According to r2SCAN, YCu2Ge2 (I4/mmm) has a volume of 16.7 Å^3/atom. At the r2SCAN level, SrCaMn2Ge2 (P4mm) shows a highest magnetic moment on any atom of 3.96 μB, a spontaneous magnetization of 0.00 T and an energy advantage of parallel spin alignment over the best alternative arrangement of -299 meV per magnetic atom. At the r2SCAN level, TiO2 (titania) (C2) shows a magnetic moment per atom of 0.00 Bohr magnetons per atom. At the r2SCAN+U+rVV10 level, MnAlBr5 (C2/c) shows a current spin polarization along the optimal direction of 0.0 %, a max. AM spin splitting of 0.00 eV, an avg. altermagnetic splitting ΔE_avg of 0.000 eV and an altermagnetic (AM) stabilisation energy ΔE = min(E_non-AM) − min(E_AM) of -0.4 meV per magnetic atom.